{"compound": "clean (001)-oriented C54 TiSi2 surface", "system": "reacted Cl2 (split into 2 × Cl (on Ti)), θ = 0.64 nm⁻²", "method": "r²SCAN on r²SCAN+rVV10 geometries", "remark": "the thin slab distorts; the surface is metastable, as it has a lower form; other products may be lower", "work function after adsorption [eV]": 4.40}
{"compound": "non-crystalline InGaZnO4", "system": "O atom (bonded to 3 In and 1 Zn at 2.08 to 2.13 Å), quenched sample no. 6, free of defects", "method": "r²SCAN", "remark": "such values missed their lab check; a learned potential made the glass", "¹⁷O quadrupole coupling constant (C_Q) [MHz]": 1.86, "EFG asymmetry parameter η": 0.62}
{"compound": "gaseous AlMe(SMe)⁺", "system": "singlet, cation of: (methanethiolato)(methyl)aluminium", "method": "ωB97X-D3(BJ)", "ZPE [eV]": 2.058}
{"compound": "transfer of one CH3 group from adsorbed Al(Me-amd)(CH3)2 to the Al/Ir-terminated IrAl(110) surface to leave adsorbed Al(Me-amd)(CH3)", "system": "Me-amd: N,N'-dimethylacetamidinate", "method": "r²SCAN+rVV10//rev-vdW-DF2", "remark": "the same calculation in rev-vdW-DF2 missed its lab check; the barrier may be too low, as DFT didn't follow the whole path", "energy barrier for the surface reaction from the adsorbed initial state [eV]": 0.29, "saddle-point energy with respect to the gaseous reactant [eV]": -1.96}
{"compound": "CH3NH2 on Rh(111)", "method": "RPBE//rev-vdW-DF2", "remark": "the same calculation in rev-vdW-DF2 missed its lab check", "surface binding energy of the adsorbate, Eb (negative if bound) [eV]": -0.59, "reaction energy to form it from the gases CH4, NH3 and H2 [eV]": 0.57}
{"compound": "Ru(0001), with a full layer of H in fcc hollows", "system": "Co atom (in C3H2CoNO4; bonded to H, 3 C and N, and to Ru of the surface) of reacted Co(CO)3(NO) (turned into C3HCoNO4 (with H from the slab, on H and Ru)), coverage 0.99 per nm²", "method": "r²SCAN ΔSCF on r²SCAN+rVV10 geometries", "remark": "not checked against measurements; other products may be lower; less sure for a transition metal in a compound", "shift in cobalt 2p3/2 binding energy, after addition of the substrate's work function before adsorption, from that of cobalt bonded to N and 3 C in Co(CO)3(NO) vapour [eV]": -2.65, "initial-state part of the Co 2p3/2 shift (relative to Co bonded to N and 3 C in gaseous Co(CO)3(NO), after adding the adsorbate-free surface's work function) [eV]": 0.05, "final-state (screening) part of the Co 2p3/2 shift (relative to Co bonded to N and 3 C in gaseous Co(CO)3(NO), after adding the adsorbate-free surface's work function) [eV]": -2.70}
{"compound": "an extra Al atom in amorphous SiO2", "system": "Fermi level at mid-gap", "method": "PBEsol on r²SCAN geometries", "remark": "not checked against measurements; a learned potential made the glass", "most stable charge state [e]": 1}
{"compound": "interstitial H in amorphous Ga-Zn oxide (Ga:Zn = 1:2)", "method": "HSE06 (relaxed in HSE06)", "remark": "a learned potential made the glass; not checked against measurements; leaves out levels buried in the valence band; some of its traps are shallow in r2SCAN, and may ionise in a larger cell", "standard deviation over sites of the filled Kohn-Sham defect level (charge -1, as a hydroxyl beside two trapped electrons) [eV]": 0.37}
{"compound": "Br-terminated Si(001)-(2×1) except at the reaction site", "system": "reaction PH3(g) → PH2* + H* (dissociative adsorption) at the two atoms of one dimer (bare Si and bare Si), surface cell area 2.36 nm²", "method": "RPBE//r²SCAN+rVV10", "remark": "not checked against measurements", "adsorption energy before reaction (negative if bound) [eV]": -0.74, "energy of reaction, from isolated reactants to product [eV]": -1.70}
{"compound": "SiOCH model surface of methylated a-SiO2 (2.8 Si-CH3/nm², 1.4 OH/nm²)", "system": "(benzene)(1,3-cyclohexadiene)ruthenium adsorbed on a full inhibitor layer of bis(dimethylamino)dimethylsilane (bound by SiMe2(NMe2)2 + H* → SiC4H12N* + C2H7N; 0.7 per nm²), 1.45 nm² surface unit cell", "method": "transition-state theory on ωB97M-V//r²SCAN+rVV10", "remark": "not checked against measurements; one patch of a glass that a learned potential made; the slab may have a lower form; with estimated vibrations", "Arrhenius activation energy Ea,des for desorption of the intact molecule, T = 250 °C [eV]": 0.66, "log10[k_des,mol (s⁻¹)] at 150 °C": 10.1, "log10[k_des,mol (s⁻¹)] at 250 °C": 11.6, "log10[k_des,mol (s⁻¹)] at 350 °C": 12.6}
{"compound": "the gas-phase protolysis SiHCl3 + N2H4 → SiHCl2NHNH2 + HCl", "method": "transition-state theory with Eckart tunneling on PW6B95-D3(BJ)//ωB97X-D3(BJ)", "remark": "the same calculation in ωB97M-V missed its lab check on rates", "base-10 logarithm of the limiting high-pressure rate constant k∞ in cm³ molecule⁻¹ s⁻¹ at 100 °C": -20.5, "base-10 logarithm of the limiting high-pressure rate constant k∞ in cm³ molecule⁻¹ s⁻¹ at 200 °C": -19.2, "base-10 logarithm of the limiting high-pressure rate constant k∞ in cm³ molecule⁻¹ s⁻¹ at 300 °C": -18.3, "base-10 logarithm of the limiting high-pressure rate constant k∞ in cm³ molecule⁻¹ s⁻¹ at 400 °C": -17.7}
{"compound": "reaction ZnCl(NSi2H6)(g) → Zn(NSi2H6)(g) + Cl(g)", "method": "B2GP-PLYP-D3(BJ)//ωB97X-D3(BJ)", "remark": "not checked against measurements", "0 K bond dissociation energy [eV]": 4.45}
{"compound": "Heusler Cu2TiIn", "system": "r2SCAN-optimized geometry", "method": "LAK + Boltzmann transport with a constant mean free path", "remark": "not checked against measurements", "three-axis average of the transverse orbital MR at a field-mean free path product of 100 T nm [%]": 0.17, "three-axis average of the transverse orbital MR at a field-mean free path product of 1000 T nm [%]": 9.8, "longitudinal orbital magnetoresistance Δρ/ρ at Bℓ = 100 T nm, averaged over three axes [%]": 0.26, "longitudinal orbital magnetoresistance Δρ/ρ at Bℓ = 1000 T nm, averaged over three axes [%]": 14}
{"compound": "initially bare NiO(100) after substitution of 0.7 O per nm², each by 2 Cl", "system": "removal of one surface atom as NiCl2(g), surface unit cell of 1.38 nm²", "method": "HSE06//r²SCAN+rVV10", "remark": "not checked against measurements; an upper bound", "lowest-energy removal cost among the sites examined, any ligands taken off the surface [eV]": 3.92}
{"compound": "gaseous MoCpMe", "system": "name: (cyclopentadienyl)(methyl)molybdenum", "method": "PBE0-D3(BJ)//ωB97X-D3(BJ)", "ΔE_elec (quintet − triplet) [eV]": 0.29}
{"compound": "gas-phase dissociative ionization e⁻ + B(iPr)Cl2 → B(iPr)Cl + Cl⁺ + 2 e⁻", "method": "CCSD(T)//ωB97X-D3(BJ)", "remark": "not checked against measurements", "thermodynamic energy threshold E_thr at 0 K [eV]": 18.10}
{"compound": "non-crystalline Ga2O3", "system": "O atom (of those within 4 Å) whose 1s level changes most at an O vacancy holding one H (charge +1)", "method": "LAK ΔSCF on r²SCAN geometries", "remark": "not checked against measurements; a learned potential made the glass; without the cell's charged background, about 0.2 eV higher per unit of positive charge; some sites include a lasting rearrangement of the glass", "O 1s BE shift vs. the defect-free film's O mean (average of 12 sites) [eV]": 0.40, "lowest O 1s core-level shift among 12 sites, relative to the mean O 1s binding energy of the defect-free film [eV]": -1.02, "O 1s binding energy minus its mean over O atoms in the defect-free film, highest of 12 sites [eV]": 1.20}
{"compound": "OH-covered wurtzite CoO(0001) (5.7 bridging OH/nm²) as a model for the native oxide on Co", "system": "reaction [C5H7O2]* + Ru(tmm)(CO)3 → [C5H7O2]Ru(tmm)(CO)2* + CO (Ru(tmm)(CO)3 = tricarbonyl(trimethylenemethane)ruthenium) at a full inhibitor layer of acetylacetone (enol) (bound by Hacac + OH* → C5H7O2* + H2O; 2.8 per nm²), less one molecule per cell,, 1.40 nm² surface unit cell", "method": "HSE06-D3(BJ)//r²SCAN+rVV10", "remark": "not checked against measurements; other bonds change too", "ΔEr for forming the adsorbed products from the non-interacting reactants [eV]": 1.48, "overall energy change of reaction from isolated reactants to isolated products [eV]": 1.68}
{"compound": "Ta3B4", "space_group": "Immm, orthorhombic", "system": "cell setting with a < b < c", "method": "r²SCAN + Boltzmann transport with electron-phonon scattering", "remark": "this method missed its lab check", "ρa(295 K), phonon-limited [μΩ cm]": 7.64, "ρph along the b axis at 295 K [μΩ cm]": 10.1, "c-axis phonon-limited resistivity at 295 K [μΩ cm]": 11.2, "295 K lattice-scattering resistivity ρph (harmonic mean over the three principal axes) [μΩ cm]": 9.40, "EMFP at 295 K (ρλ product / phonon-limited resistivity) [nm]": 11.3}
{"compound": "the gas-phase dissociative electron attachment e⁻ + MoS3 → MoS2 + S⁻", "method": "B2GP-PLYP-D3(BJ)//ωB97X-D3(BJ)", "remark": "not checked against measurements; spin-contaminated", "thermodynamic energy threshold E_thr at 0 K [eV]": 2.79}
{"compound": "α-AlF3(01-12) at the pentacoordinated surface site", "system": "reaction AlCl3* → Al vacancy + AlCl3(g) at a top Al atom (originally bonded to 5 F), surface unit cell of 1.92 nm²", "method": "rev-vdW-DF2//r²SCAN+rVV10", "remark": "not checked against measurements; a state may be metastable", "desorption energy of the etching product [eV]": 2.58}
{"compound": "CrB-type VB", "space_group": "Cmcm, orthorhombic", "method": "r²SCAN (VASP)", "remark": "not checked against measurements", "total Fermi surface area, summed over both spins [Å⁻²]": 23.0, "average carrier speed at the Fermi level [×10⁵ m/s]": 4.58, "density of states at the Fermi level [states/(eV atom)]": 0.297}
{"compound": "wurtzite BeO", "system": "beryllium vacancy complexed with the hydrogen interstitial, charge -1, atom: O with 1 H at 1.00 Å and 3 Be at 1.68 Å, 1.0 Å from the defect", "method": "PBEsol ΔSCF on r²SCAN geometries", "remark": "such values missed their lab check", "O 1s binding energy shift with respect to the pristine bulk [eV]": 0.77}
{"compound": "CO2* on γ-TiAl(110) with Al termination", "method": "rev-vdW-DF2", "shortest O-Al distance (adsorbate O, surface Al) [Å]": 1.83, "shortest C-Ti distance (adsorbate C, surface Ti) [Å]": 2.13, "shortest C-Al distance (adsorbate C, surface Al) [Å]": 2.25, "shortest O-Ti distance (adsorbate O, surface Ti) [Å]": 2.27, "longest O-C bond length in the adsorbate [Å]": 1.38}
{"compound": "interstitial O at the 180° domain wall on (010) in polar orthorhombic (Pca21) HfO2", "system": "tetragonal mode in antiphase across the wall, in-register polar layers (Pbca-like), -2 charge state, defect position (0, 0, 0.5) in nonpolar parent cell units, one defect every 53 Å² of wall", "method": "PBEsol on r²SCAN+rVV10 geometries", "remark": "not checked against measurements; the defect partly reverses its neighbours; the defect changes its form as the wall passes; a layer can be half reversed, so the wall's places are only nominal; the extra O can hold its layer partly reversed; uncorrected for its images' field, which can attract the wall", "E_bind (defect–wall, positive when attractive) [eV]": 0.016}
{"compound": "amorphous Al2O3 surface with an OH density of 7.2 nm⁻²", "system": "bis(ethylbenzene)molybdenum adsorbed on a full inhibitor layer of acetylacetone (enol) (bound by Hacac + OH* → C5H7O2* + H2O; 3.6 per nm²), less one molecule per cell,, 1.11 nm² surface unit cell", "method": "rev-vdW-DF2//r²SCAN+rVV10", "remark": "not checked against measurements; crowded by its periodic images; one patch of a glass that a learned potential made; the slab has a lower form", "molecular E_ads, negative for exothermic adsorption [eV]": -0.65}
{"compound": "Al2O3 on As-terminated In0.5Ga0.5As(001)", "system": "added O atom (bonded to 1 H at 0.97 Å, 1 Ga at 1.93 Å and 1 In at 2.45 Å; 2.9 Å into the In0.5Ga0.5As from the interface) at O on As's site with added H (charge +2; 3.0 Å into the In0.5Ga0.5As from the interface) in a stack", "method": "HSE06 ΔSCF", "remark": "atoms' shifts narrowly missed their lab check; one small model of the interface; the alloy is an ordered stand-in; includes this model's interface dipole", "ΔBE(O 1s) vs. the interior mean of defect-free amorphous Al2O3 [eV]": -0.41}
{"compound": "BN", "space_group": "F-43m, cubic", "system": "1/2[1-10](111) slip, shuffle-type slip, 10×10²⁰ h⁺/cm³ of free carriers", "method": "r²SCAN", "remark": "not checked against measurements", "unstable stacking energy, atoms relaxed laterally as well as along the fault normal [mJ/m²]": 6766, "position of the unstable stacking fault as a fraction of the slip vector (normal and lateral relaxation)": 0.5}
{"compound": "amorphous Si3N4 with 4.3×10¹⁴ cm⁻² NH2 and 4.3×10¹⁴ cm⁻² NH", "system": "reaction N-H* + Ta(NtBu)(NMe2)3 → N-Ta(NHtBu)(NMe2)3* (Ta(NtBu)(NMe2)3 = (tert-butylimido)tris(dimethylamido)tantalum), 1.16 nm² surface unit cell", "method": "optB88-vdW//r²SCAN+rVV10", "remark": "not checked against measurements; its edge-sharing tetrahedra may be unusually reactive; one patch of a glass that a learned potential made; the slab has a lower form", "ΔEr for forming the adsorbed products from the non-interacting reactants [eV]": -1.57}
{"compound": "an O vacancy holding one H in amorphous In-Zn oxide (In:Zn = 1:1)", "system": "charge -1, with H bonded to Zn at 1.59 Å, Zn at 1.78 Å, and 2.58 Å from the nearest O", "method": "r²SCAN", "remark": "a learned potential made the glass; this method's wavenumbers just missed their lab check", "highest-frequency H vibrational mode (harmonic) [1/cm]": 1649, "Bader net charge on hydrogen [e]": -0.44}
{"compound": "Ta on Mo's site beside O on S's site in free-standing monolayer 2H-MoS2", "method": "rev-vdW-DF2", "remark": "a lower bound, as the guest's own compounds aren't counted; not checked against measurements", "Mo-rich neutral formation energy relative to bcc Ta for Ta and gas-phase O2 for O [eV]": -3.24, "S-rich neutral formation energy relative to bcc Ta for Ta and gas-phase O2 for O [eV]": -4.58}
{"compound": "gas-phase reaction BBr3(NMe3) → BBr3 + NMe3", "method": "PBE0-D3(BJ)", "initial-state B-N bond length for the ligand that is lost [Å]": 1.637, "Σ(Wiberg-Mayer bond orders) to the leaving ligand": 0.73, "inverse compliance constant of the breaking bond [N/m]": 194, "Q_Bader(L), L = leaving ligand, reactant geometry [e]": 0.07, "electronic dissociation energy to frozen fragments [kJ mol⁻¹]": 286}